DFT results

| formula | symmetry | functional | remark | highest Γ-point phonon frequency [cm^-1] |
|---|---|---|---|---|
| W6Mo | C2/m | DFT (PBEsol) | without LO-TO splitting | 239 |